Simulation summary

LaOs2Si2 [I4/mmm] | r2SCAN | ρ 10.64 g cm⁻³ | energy above the lowest-energy combination of other phases -114 meV atom⁻¹ | E_coh per atom 6.66 eV atom⁻¹ | DOS at EF 0.42 per eV per atom
cadmium hydroxide fluoride [P2_12_12_1] | r2SCAN | ρ 5.38 g cm⁻³ | energy above the lowest-energy combination of other phases -37 meV atom⁻¹ | E_coh per atom 3.48 eV atom⁻¹